First-principles data

| crystal | symmetry | method | result |
|---|---|---|---|
| triclinic ZrSr4N4 | P-1 | r2SCAN shifted to the HSE06 gap | n∞ 2.35; high-frequency relative permittivity 5.55; RI at 589 nm 2.57; long-wavelength birefringence 0.061; birefringence at 589 nm 0.117; direct absorption edge (α = 1 μm⁻¹) 2.49 eV |
| monoclinic Cu2PtPd8 | C2/m | r²SCAN | mean net atomic charge of Pd from Bader analysis -0.05 e; mean net atomic charge of Pt from Bader analysis -0.29 e; mean net atomic charge of Cu from Bader analysis 0.34 e |
| tetragonal BiAu3Sr4 | I4/mmm | r²SCAN | energy width ΔE of the hyperbolic window 0.00 eV; absorptive part ε2 of the interband dielectric function averaged from 800 to 2500 nm 11 |
| monoclinic YAsO3 | P2_1/m | r²SCAN | Vzz at the Y nucleus 5.15 ×10²¹ V/m²; asymmetry parameter of the electric field gradient at Y 0.83; Vzz at the As nucleus -27.2 ×10²¹ V/m²; asymmetry parameter of the electric field gradient at As 0.13; absolute value of eQV_zz/h at the arsenic nucleus 204 MHz; highest NQR transition frequency for As 102 MHz |
| orthorhombic SnGa3Y4 | Pmm2 | r²SCAN | elastic tensor component C11 133 GPa; elastic tensor component C12 50.6 GPa; elastic tensor component C13 32.9 GPa; elastic tensor component C22 117 GPa; elastic tensor component C23 41.4 GPa; elastic tensor component C33 149 GPa |
| orthorhombic VPaRbO4 | Imma | HSE | calculated smallest valence-to-conduction band separation at the same k-point 2.69 eV; calculated energy gap including spin-orbit interaction 2.56 eV |
| orthorhombic CrOF | Pmmn | r2SCAN+U+rVV10 | mean net atomic charge of Cr from Bader analysis 1.93 e; mean net atomic charge of O from Bader analysis -1.21 e; mean net atomic charge of F from Bader analysis -0.72 e |
| hexagonal Ga2CuY2Ge | P-6m2 | r²SCAN | number of electrons in occupied 4p states per Ga atom 2.4; EF-referenced center of mass of the occupied Ga 4p partial DOS -2.92 eV; number of electrons in occupied 4s states per Ge atom 1.4; EF-referenced center of mass of the occupied Ge 4s partial DOS -8.85 eV; number of electrons in occupied 4p states per Ge atom 3.4; EF-referenced center of mass of the occupied Ge 4p partial DOS -2.53 eV |
| tetragonal Sn2CdBeAs4 | I-4 | r2SCAN+rVV10 | bulk modulus 64 GPa |
| orthorhombic FeNbTa | Ima2 | r²SCAN | mean atomic volume 15.8 A^3/atom |
| triclinic Ga2ZnTe3S | P1 | r2SCAN+rVV10 | elastic tensor component C11 62.1 GPa; elastic tensor component C12 29.2 GPa; elastic tensor component C13 31.4 GPa; elastic tensor component C22 60.1 GPa; elastic tensor component C23 31.3 GPa; elastic tensor component C33 61.3 GPa |
| cubic ScNaFr2F6 | Fm-3m | r²SCAN | NN Sc–F separation 2.04 Å; NN Na–F separation 2.44 Å; NN Fr–F separation 3.17 Å |